According to HSE, an N atom (bonded to 4 Ga at 1.94 to 1.96 Å; 1.3 Å into the Al0.25Ga0.75N from the interface at the metal face (0001) of Al0.25Ga0.75N) in a stack of Si3N4 on polar-face Al0.25Ga0.75N (remark: one small model of the interface) has a net charge on N from ground-state IAO population analysis of -0.86 e.